DFT results

According to DD-PBE0 on HSE06 geometries, Nb on Zr's site next to a vacancy of O in monoclinic ZrO2 (space group P21/c) (charge -2, spin 1/2, on the O site with 4 Zr at a mean 2.21 Å, about C1 symmetry, nucleus: Zr with 6 O at 2.11 to 2.24 Å, 3.12 Å from the atom with the most spin) has a Voronoi spin population of the atom of -0.009 electrons. According to DFT (r2SCAN), an O atom (bonded to 1 In, 1 Ga and 1 Zn; to 1 In, 1 Ga and 2 Zn without the defect; 3.95 Å from the defect) at an O vacancy holding one H (charge -1; as H on metal; the missing O was bonded to 2 Ga and 2 Zn; nearest metals Zn at 1.3 Å, Ga at 1.9 Å, Ga at 2.4 Å, Zn at 2.5 Å and Zn at 2.9 Å) in amorphous In-Ga-Zn oxide (In:Ga:Zn = 1:1:4) (remark: not checked against measurements; a learned potential made the glass; metals trap two of the electrons, and in HSE06 such forms are almost never as stable as charge +1; without the cell's charged background, about 0.2 eV higher per unit of positive charge; with the core hole its sign may differ) has an initial-state O 1s binding energy relative to the average for oxygen in the defect-free film of -0.11 eV and a defect-induced initial-state shift in the O 1s binding energy of the same atom of -0.54 eV. At the DFT (r2SCAN) level, Ar_i diffusion in TiAl (space group P4/mmm, #123) (at the highest saddle for in-plane diffusion in (001), Ar coordinated by 3 Al and 3 Ti, host Al displaced off lattice sites) (remark: run without spin, though r2SCAN would give the crystal moments) shows a minimum Ar-Al distance of 2.23 Å, a minimum Ar-Ti distance of 2.33 Å, an Ar offset from the closest perfect-lattice Al position (a vacancy) of 1.28 Å and an Ar jump distance of 0.96 Å. At the hybrid DFT (HSE06) level, a Zr substitutional on In adjacent to a Mg substitutional on In in c-In2O3 (charge +1, spin 1/2, on the In site with 6 O at a mean 2.18 Å and the In site with 6 O at a mean 2.19 Å, about C1 symmetry, nucleus: Zr with 6 O at 2.05 to 2.20 Å, part of the defect, 4.98 Å from the atom with the most spin) (remark: the isotropic part lacks core polarization) shows a ⁹¹Zr dipolar hyperfine term T (A∥ = a_iso + 2T) of -0.10 MHz. According to r2SCAN+rVV10//rev-vdW-DF2, Mo(PF3)6* → Mo(PF3)5* + PF3* on NH/Mo(110) (NH precoverage = 6.8 nm⁻²) (periodic surface cell of 1.75 square nanometres) (remark: the same calculation in rev-vdW-DF2 missed its lab check on clean surfaces' barriers; only an estimate, as no saddle converged) has an energy barrier for the surface reaction from the adsorbed initial state of 1.12 eV and a TS energy vs. gas-phase reactant of 0.41 eV. At the r2SCAN+rVV10 level, the reaction O-H* + ZnEt2 → O-ZnEt* + C2H6 (first ligand exchange) on GaN(0001), with OH on three in four of the top Ga atoms and H2O on the rest (1.05 nm² cell) (remark: not checked against measurements; the polar slab has an unscreened field) shows a reactant adsorption energy (negative if bound) of -0.67 eV. At the PBEsol on r2SCAN geometries level, substitutional V on the Ti site in amorphous Ti42Si8N50 (mean value over the sites sampled) (remark: not checked against measurements; a learned potential made the glass) shows a substitution energy relative to bulk V and bulk Ti of 1.23 eV. According to LAK on r2SCAN geometries, an O atom (bonded to 2 In and 1 Ga at 1.83 to 2.16 Å) in amorphous In-Ga-Zn oxide (In:Ga:Zn = 1:2:1) (defect-free, quenched sample 7) (remark: such values missed their lab check; a learned potential made the glass) has a C_Q(¹⁷O) of 5.18 MHz.